Calculated properties

Formula	Space group	Case	Method	Remark	Result
the reaction PtI* → Pt* + I* on Pt(111)	-	-	harmonic transition-state theory on optB88-vdW//rev-vdW-DF2	the same calculation in rev-vdW-DF2 missed its lab check on barriers	base-10 logarithm of the forward reaction rate constant in s⁻¹ at 200 °C 7.9; base-10 logarithm of the forward reaction rate constant in s⁻¹ at 300 °C 8.7; base-10 logarithm of the forward reaction rate constant in s⁻¹ at 400 °C 9.2; log10 of the reverse rate constant in s⁻¹ at 300 °C, per site at unit coverages 10.3
bare tetragonal SrTiO3(001), TiO2-ended	-	ordered monolayer of C6H6O (R-OH → RO* + H*, R = phenyl, H* on a surface anion)	BEEF-vdW on rev-vdW-DF2 geometries	not checked against measurements; a small difference, which magnifies errors	incremental reaction energy per added molecule (2.20 → 3.30 nm⁻², negative if exothermic) -1.0 eV; incremental reaction energy per added molecule (3.30 → 4.95 nm⁻², negative if exothermic) -1.1 eV
AlN	-	Al-site Li adjacent to Al-site Ca, most stable geometry for each charge state	DD-r2SCAN	not checked against measurements	minimum eigenvalue of the elastic dipole tensor P(q = -2), electron chemical potential at the VBM (positive for a defect that expands the host) 1.7 eV; middle principal elastic dipole moment at charge -2, Fermi level at VBM (sign convention: positive expands the crystal) 32.2 eV; largest elastic dipole eigenvalue at charge -2, Fermi energy at the valence-band maximum (positive if the lattice expands) 32.8 eV
Ge-Ge oxidation in Ge(SiH3)2(OH)-GeH3 (SiGe model cluster) by H2O2(aq)	-	microsolvated by 3 additional waters, 1 mol/L etchant, concerted oxidation	ωB97M-V/C-PCM//B3LYP-D4	this method missed its lab check	Gibbs free energy of activation from the separated reactants, 2 × Ge–O formed, Ge–Ge and O–O broken, T = 25 °C 147.2 kJ mol⁻¹
clean cubic TaN(100) in a distorted geometry	-	O atom (bonded to C and Al, and to Ta of the surface) of intact adsorbed AlMe2(OiPr), adsorption density 0.65 nm⁻²	r2SCAN+rVV10	the thin slab distorts; the surface is metastable, as it has a lower form	d(O–C) 1.44 Å; d(O–Al) 1.82 Å; distance from adsorbate O to the bonded surface Ta atom 2.14 Å; height h above the top non-H atom of the adsorbate-free slab 1.6 Å
crystalline ScF3	Pm-3m	etch reaction ScF3(s) + 3 iPrOH(g) → Sc(OiPr)3(g) + 3 HF(g)	r2SCAN+rVV10	-	ΔE_overall per atom removed 5.37 eV
near-interface O vacancy holding 2 H atoms at SiO2 on (11-20)-oriented 4H-SiC	-	0.6 Å into the a-SiO2 from interface 1	HISS	one site in one model; one charge is only metastable; the passivant doesn't stay bonded at the defect; the same calculation in HSE06 missed its lab check	(0/-1) charge transition level above the VBM of 4H-SiC 4.64 eV; (0/-2) charge transition level above the VBM of 4H-SiC 4.29 eV
SnF4(001) surface	-	reaction SnI* + F* + SiI4(g) → SnI2* + SiFI3(g) at a top Sn atom (originally bonded to 6 F), in-plane supercell area: 1.65 nm2	r2SCAN+rVV10	not checked against measurements; a state may be metastable	ΔE_uptake of the ligand 0.17 eV
α-cristobalite SiO2(101) with 4.9 single silanols per nm²	-	band of the antisymmetric N-C stretch of CH3 bonded to N (2 modes per cell) at the reacting site after the step Hf-O-H* + Hf(NMe2)4 → Hf-O-Hf(NMe2)3* + HNMe2 (earlier: HfCl4 binds at O-H and loses Cl as HCl, then H2O replaces the grafted group's Cl with OH, releasing HCl (three times)), 1.6 nm² cell	rev-vdW-DF2	such values missed their lab check in r2SCAN+rVV10; the product may have lower forms	harmonic vibrational frequency (intensity-weighted average) 1148 cm-1
amorphous Ga-Zn mixed oxide with a molar Ga-to-Zn ratio of 5:1	-	Zn atom (bonded to 4 O; 3.80 Å from the defect) at an O vacancy holding one H (charge -1; as H on metal; the missing O was bonded to 3 Ga; nearest metals Ga at 1.8 Å, Ga at 1.8 Å, Ga at 2.5 Å, Ga at 3.4 Å and Ga at 3.7 Å)	HSE06 on r2SCAN geometries	such values missed their lab check; a learned potential made the glass; metals trap two of the electrons	QCC C_Q for Zn-67 49.2 MHz
hydroxylated hexagonal La2O3(0001), with 10.0 OH per nm²	-	reaction O-Ta(NMe2)4* + H2O → O-Ta(NMe2)3(OH)* + HNMe2 (co-reactant's ligand exchange; following O-H* + Ta(NMe2)5 → O-Ta(NMe2)4* + HNMe2; the grafted Ta is bonded to one O of the surface), 1.20 nm² cell	transition-state theory on HSE06-D3(BJ)//r2SCAN+rVV10	r2SCAN+rVV10 missed its lab check on barriers; a higher saddle may lie on the way; the barrier may be largely the molecule's release from another site	log₁₀ of the first-order rate constant for reaction from the adsorbed state, in s⁻¹, at 300 °C 5.1; log₁₀ of the first-order rate constant for reaction from the adsorbed state, in s⁻¹, at 400 °C 6.3
NH3-mediated Si–N bond cleavage in the Si(OH)3-NH2 cluster model of SiN_x in water	-	3 additional explicit water molecules, 1 M etchant, associative mechanism	PBE0-D3(BJ)/SMD//B3LYP-D4	this method missed its lab check; the change with temperature is unreliable; ωB97M-V's Si-N barriers are far below those from measured etch rates	log10(k_Eyring/s⁻¹) per bond at 80 °C with 1 mol/L etchant 3.8
amorphous HfO2 with 6.7 OH per nm²	-	C atom (bonded to H and 2 C; one of 5 alike) of intact adsorbed benzaldehyde, coverage 0.84 per nm²	PBEsol ΔSCF on r2SCAN+rVV10 geometries	not checked against measurements; one small patch, and a learned potential made the glass; less sure, as electrons probably drifted into a level that the hole pulls down	core-level C 1s binding-energy shift (relative to C bonded to H and 2 C in gaseous benzaldehyde, a mean over 5 such atoms) -0.83 eV
gallium interstitial near the heterointerface of an amorphous HfO2 film on amorphous InGaZn4O7	-	depth of 0.1 Å in amorphous HfO2 from interface 2, 5 O neighbor(s) in charge state +3, 5 O neighbor(s) in charge state +1	HSE06	one site in one model; one charge is only metastable; this method missed its lab check; includes rebonding	configuration coordinate displacement ΔQ for the +3/+1 transition 20.1 amu^½ Å
anatase TiO2 (I41/amd) with Cl on 0.781% of the O sites (4.6×10²⁰ cm⁻³)	-	periodic array of neutral dopants, at the undoped r2SCAN lattice, site symmetry m, no spin-orbit coupling	TASK on r2SCAN geometries	the same calculation in HSE06 missed its lab check; another form is close in energy, and other methods may prefer it	rigid-band optical mass m*_opt along c of the undoped crystal at matched electron density 5.26 m_e; basal-plane (⊥ c) electron conductivity mass of the pristine host under equivalent rigid-band n-type doping 0.570 m_e
Ge(100)-(2×1), with one H on each dimer atom	-	O atom (in HO3; bonded to 2 O) of reacted O3 (turned into HO3 (with H from the slab, on Ge)), coverage 0.78 per nm²	r2SCAN on r2SCAN+rVV10 geometries	other products may be lower	atoms-in-molecules (AIM) charge on O in the ground state -0.06 e